Simulation summary

| formula | case | method | remark | E_m (long-range, from the deepest site), q = +2 [eV] |
|---|---|---|---|---|
| O vacancy in a-InGaZnO₄ (quench rate 270 K/ps) | realization no. 3 of the 168-atom cell | HSE06 hybrid DFT | a learned potential made the glass; not checked against measurements; corrected for the glass's own relaxation | 1.35 |